Computed values

1. Ba8PdPt2In (space group P2/m, no. 10): DFT (r2SCAN) absolute value of the nuclear quadrupole coupling constant of indium 149 MHz, highest pure quadrupole resonance frequency of indium 22.9 MHz
2. GeAsTe3 (space group P2_1/m, no. 11): r2SCAN+rVV10 absolute value of the nuclear quadrupole coupling constant of arsenic 24.3 MHz, highest pure quadrupole resonance frequency of arsenic 12.6 MHz
3. Sr2Pd3In2 (space group C2/m, no. 12): DFT (r2SCAN) absolute value of the nuclear quadrupole coupling constant of indium 67.9 MHz, highest pure quadrupole resonance frequency of indium 11.2 MHz
4. CaPtCuGa2 (space group I-4m2, no. 119): DFT (r2SCAN) absolute value of the nuclear quadrupole coupling constant of copper 8.38 MHz, highest pure quadrupole resonance frequency of copper 4.19 MHz, Vzz(Ga) -3.54 ×10²¹ V/m², gallium electric field gradient (EFG) asymmetry parameter 0.45, absolute value of the nuclear quadrupole coupling constant of gallium 14.7 MHz, highest pure quadrupole resonance frequency of gallium 7.57 MHz
5. Ba4CoRe2O12 (space group R-3m, no. 166): r2SCAN+U absolute value of the nuclear quadrupole coupling constant of rhenium 186 MHz, highest pure quadrupole resonance frequency of rhenium 55.9 MHz
6. SrMg2Ag3 (space group P6/mmm, no. 191): DFT (r2SCAN) absolute value of the nuclear quadrupole coupling constant of magnesium 3.93 MHz, highest pure quadrupole resonance frequency of magnesium 1.18 MHz, Vzz(Ag) -4.15 ×10²¹ V/m², silver electric field gradient (EFG) asymmetry parameter 0.71
7. HoBi2O4Cl (space group P4/mmm): DFT (r2SCAN) absolute value of the nuclear quadrupole coupling constant of oxygen 3.96 MHz, highest pure quadrupole resonance frequency of oxygen 1.05 MHz, Vzz(Cl) 0.73 ×10²¹ V/m², chlorine electric field gradient (EFG) asymmetry parameter 0.00, absolute value of the nuclear quadrupole coupling constant of chlorine 1.45 MHz, highest pure quadrupole resonance frequency of chlorine 0.725 MHz
8. ScTiGe (space group P4/nmm): DFT (r2SCAN) absolute value of the nuclear quadrupole coupling constant of titanium 2.16 MHz, highest pure quadrupole resonance frequency of titanium 0.437 MHz, Vzz(Ge) -0.52 ×10²¹ V/m², germanium electric field gradient (EFG) asymmetry parameter 0.54, absolute value of the nuclear quadrupole coupling constant of germanium 2.47 MHz, highest pure quadrupole resonance frequency of germanium 0.401 MHz
9. BiCoFeO5 (space group Pbam): r2SCAN+U absolute value of the nuclear quadrupole coupling constant of cobalt 6.97 MHz, highest pure quadrupole resonance frequency of cobalt 1.47 MHz, Vzz(Fe) -2.15 ×10²¹ V/m², iron electric field gradient (EFG) asymmetry parameter 0.92
10. RbCr2RhO8 (space group C2/m, no. 12): DFT (r2SCAN) absolute value of the nuclear quadrupole coupling constant of chromium 6.05 MHz, highest pure quadrupole resonance frequency of chromium 3.12 MHz, Vzz(Rh) -3.66 ×10²¹ V/m², rhodium electric field gradient (EFG) asymmetry parameter 0.19
11. ScMn4Si2 (space group P4_2/mnm, no. 136): DFT (r2SCAN) absolute value of the nuclear quadrupole coupling constant of manganese 21.9 MHz, highest pure quadrupole resonance frequency of manganese 6.17 MHz, Vzz(Si) 2.50 ×10²¹ V/m², silicon electric field gradient (EFG) asymmetry parameter 0.40
12. Sc2Pd3In2 (space group R-3m, no. 166): DFT (r2SCAN) absolute value of the nuclear quadrupole coupling constant of indium 158 MHz, highest pure quadrupole resonance frequency of indium 26.3 MHz
13. La2MgPd3Al4 (space group P-4m2, no. 115): DFT (r2SCAN) absolute value of the nuclear quadrupole coupling constant of magnesium 3.82 MHz, highest pure quadrupole resonance frequency of magnesium 1.15 MHz
14. MgTiZn4 (space group Pmmm, no. 47): DFT (r2SCAN) absolute value of the nuclear quadrupole coupling constant of titanium 24.4 MHz, highest pure quadrupole resonance frequency of titanium 5.23 MHz
15. SrIrAl (space group Pbcm): DFT (r2SCAN) absolute value of the nuclear quadrupole coupling constant of aluminum 9.73 MHz, highest pure quadrupole resonance frequency of aluminum 2.71 MHz
16. BiGaO3 (space group Pmc2_1, no. 26): DFT (r2SCAN) absolute value of the nuclear quadrupole coupling constant of gallium 13.5 MHz, highest pure quadrupole resonance frequency of gallium 6.82 MHz
17. Ba2Al7Ge (space group P-4m2): DFT (r2SCAN) absolute value of the nuclear quadrupole coupling constant of germanium 51.2 MHz, highest pure quadrupole resonance frequency of germanium 8.53 MHz
18. LiSrRu2O8 (space group C2/m): DFT (r2SCAN) absolute value of the nuclear quadrupole coupling constant of strontium 63.8 MHz, highest pure quadrupole resonance frequency of strontium 10.5 MHz, Vzz(Ru) -2.90 ×10²¹ V/m², ruthenium electric field gradient (EFG) asymmetry parameter 0.38, absolute value of the nuclear quadrupole coupling constant of ruthenium 32.3 MHz, highest pure quadrupole resonance frequency of ruthenium 9.43 MHz
19. RbMn(PO4)2 (space group P-1, no. 2): r2SCAN+U absolute value of the nuclear quadrupole coupling constant of manganese 15.1 MHz, highest pure quadrupole resonance frequency of manganese 4.10 MHz, Vzz(P) -3.74 ×10²¹ V/m², phosphorus electric field gradient (EFG) asymmetry parameter 0.72
20. ScPd4In3 (space group I4/mmm): DFT (r2SCAN) absolute value of the nuclear quadrupole coupling constant of palladium 35.8 MHz, highest pure quadrupole resonance frequency of palladium 10.7 MHz
21. Li2Cr2SnO6 (space group Cmce, no. 64): r2SCAN+U absolute value of the nuclear quadrupole coupling constant of chromium 9.76 MHz, highest pure quadrupole resonance frequency of chromium 5.08 MHz, Vzz(Sn) -12.0 ×10²¹ V/m², tin electric field gradient (EFG) asymmetry parameter 0.76
22. Ba3Sr3Ag2Au (space group P-62m, no. 189): DFT (r2SCAN) absolute value of the nuclear quadrupole coupling constant of strontium 14.5 MHz, highest pure quadrupole resonance frequency of strontium 2.32 MHz, Vzz(Ag) 1.53 ×10²¹ V/m², silver electric field gradient (EFG) asymmetry parameter 0.00
23. BaSrCaAu2 (space group C2/m, no. 12): DFT (r2SCAN) absolute value of the nuclear quadrupole coupling constant of strontium 21.2 MHz, highest pure quadrupole resonance frequency of strontium 3.45 MHz, Vzz(Ca) -1.10 ×10²¹ V/m², calcium electric field gradient (EFG) asymmetry parameter 0.39, absolute value of the nuclear quadrupole coupling constant of calcium 1.08 MHz, highest pure quadrupole resonance frequency of calcium 0.228 MHz
24. CsHBrF (space group Pm): r2SCAN+rVV10 absolute value of the nuclear quadrupole coupling constant of hydrogen 0.181 MHz, highest pure quadrupole resonance frequency of hydrogen 0.136 MHz, Vzz(Br) 11.3 ×10²¹ V/m², bromine electric field gradient (EFG) asymmetry parameter 0.00, absolute value of the nuclear quadrupole coupling constant of bromine 84.3 MHz, highest pure quadrupole resonance frequency of bromine 42.1 MHz
25. MnPd2Te2 (space group Ibam, no. 72): DFT (r2SCAN) absolute value of the nuclear quadrupole coupling constant of palladium 33.7 MHz, highest pure quadrupole resonance frequency of palladium 10.1 MHz, Vzz(Te) -11.3 ×10²¹ V/m², tellurium electric field gradient (EFG) asymmetry parameter 0.15
26. HfSb (space group P2_13, no. 198): DFT (r2SCAN) absolute value of the nuclear quadrupole coupling constant of antimony 66.2 MHz, highest pure quadrupole resonance frequency of antimony 19.9 MHz
27. Sc3HfTi2N6 (space group C2/m, no. 12): DFT (r2SCAN) absolute value of the nuclear quadrupole coupling constant of titanium 2.97 MHz, highest pure quadrupole resonance frequency of titanium 0.633 MHz
28. Ni10Ga6B (space group P-31m): DFT (r2SCAN) absolute value of the nuclear quadrupole coupling constant of boron 0.532 MHz, highest pure quadrupole resonance frequency of boron 0.266 MHz
29. GeH2At2 (space group C2/m, no. 12): r2SCAN+rVV10 absolute value of the nuclear quadrupole coupling constant of hydrogen 0.223 MHz, highest pure quadrupole resonance frequency of hydrogen 0.167 MHz, Vzz(At) 5.25 ×10²¹ V/m², astatine electric field gradient (EFG) asymmetry parameter 0.02
30. HfCuGa (space group P6_3/mmc, no. 194): DFT (r2SCAN) absolute value of the nuclear quadrupole coupling constant of copper 12.0 MHz, highest pure quadrupole resonance frequency of copper 6.01 MHz, Vzz(Ga) 8.67 ×10²¹ V/m², gallium electric field gradient (EFG) asymmetry parameter 0.00, absolute value of the nuclear quadrupole coupling constant of gallium 35.9 MHz, highest pure quadrupole resonance frequency of gallium 17.9 MHz
31. Mg3Cr2Si3O12 garnet: r2SCAN+U absolute value of the nuclear quadrupole coupling constant of oxygen 3.48 MHz, highest pure quadrupole resonance frequency of oxygen 0.995 MHz
32. Sr2Ni2In (space group Cmmm): DFT (r2SCAN) absolute value of the nuclear quadrupole coupling constant of nickel 4.42 MHz, highest pure quadrupole resonance frequency of nickel 2.37 MHz, Vzz(In) -10.2 ×10²¹ V/m², indium electric field gradient (EFG) asymmetry parameter 0.44, absolute value of the nuclear quadrupole coupling constant of indium 191 MHz, highest pure quadrupole resonance frequency of indium 31.3 MHz